DFT results

crystal; symmetry; method; result
AuSb₂F₁₂; P1̄; hybrid DFT (HSE06); magnitude of the largest Au magnetic moment within atomic spheres 0.64 μB
Na₃Sr₃AlAs₄; P6₃mc; r2SCAN+rVV10; "mean atoms-in-molecules (AIM) charge on Na 0.81 e; mean atoms-in-molecules (AIM) charge on Sr 1.39 e; mean atoms-in-molecules (AIM) charge on Al 1.92 e; mean atoms-in-molecules (AIM) charge on As -2.13 e"